DFT results

Zr2VWTe8, sheet; PBEsol (remark: not the ground state); near-Fermi-level density of states (DOS, window half-width ≈ 0.2 eV): 0.610 states/eV per atom; spin polarization near the Fermi level: 30.37 %